## Sn2TiS2Se4 in C2/m, ultrathin sheet, layer number N = 1
HISS results
conduction band minimum below the vacuum level: 5.49 eV

## Ga3RhIr2Zr3 in P-62m, (10-10) surface, 6.2 Å thick film
r²SCAN results
γ_surf: 2.23 J/m2